Q: What does HSE06+D3 give for CdPSeS$_{2}$ (C2/m, monoclinic)?
A: The calculated lowest direct bandgap is 3.109 eV.

Q: What does MACE-MPA-0+D3(BJ) (machine-learned potential) give for perovskite YGaO$_{3}$ (Pnma, orthorhombic)?
A: The E$_{form}$ is -2.96 eV atom⁻¹.

Q: What does vdW-DF2 give for Li$_{5}$VO$_{5}$ (C2/m, monoclinic) (remark: doubtful)?
A: The electron effective mass m* is 1.33 m_e.

Q: What does hybrid DFT (HSE06) give for YOH (R-3m)?
A: The calculated lowest direct bandgap is 4.951 eV.

Task: estimate the PET-OMat-S (machine-learned potential) result for GaAl$_{2}$P$_{3}$ (P3m1, trigonal) (at 2 GPa).
Answer: volume 20.4 Å^3/atom

Q: What does hybrid DFT (HSE06) give for BaZn$_{2}$GeAl (I4mm, tetragonal) (at the lattice parameters of BaZn$_{2}$GeSi)?
A: The calculated bandgap is 0.00 eV.

Q: What does MS-B86bl give for Zr2Nb2CN3 (Cmmm)?
A: The DOS within ~0.2 eV of E$_{F}$ is 0.344 states/eV per atom.

Q: What does DFT (PBEsol) give for BaSrBiSbO$_{6}$ (R3, rhombohedral)?
A: The volume is 15.2 Å^3/atom.

Task: estimate the hybrid DFT (HSE06) result for KIn$_{2}$ClBr$_{2}$ (I4/mmm, tetragonal).
Answer: elastic tensor component C$_{13}$ 7.72 GPa, elastic tensor component C$_{33}$ 31.18 GPa, elastic tensor component C$_{44}$ 3.55 GPa, Poisson's ratio (Voigt–Reuss–Hill average) 0.330, longitudinal wave velocity of the polycrystalline aggregate 2.635 km s⁻¹ and transverse sound velocity v$_{t}$ of the polycrystalline aggregate 1.329 km s⁻¹

Q: What does DFT (PBEsol) give for HfV2Rh9 (P-3m1) (+1.6% biaxial strain in the (0001) plane, other dimensions held) (remark: without LO-TO splitting)?
A: The highest-frequency Γ mode without LO–TO splitting is 253 1/cm.

Q: What does DFT (r2SCAN) give for LaYAl$_{2}$ (P4/mmm, tetragonal)?
A: The DOS within ~0.2 eV of E$_{F}$ is 0.407 states/eV per atom, the Drude ħω_p (rms average over x, y and z) is 3.648 eV, the Drude plasma frequency for light polarized in the basal plane is 3.801 eV, the ħω_p,c is 3.322 eV, the ρ$_{0λ}$ averaged over transport directions is 22.97 10⁻¹⁶ Ω m² and the basal-plane ρλ is 21.23 10⁻¹⁶ Ω m².

Task: estimate the SevenNet-l3i5 (machine-learned potential) result for CaPd$_{2}$AgZn$_{2}$ (P$\bar{3}$m1, trigonal).
Answer: volume 18.3 Å^3/atom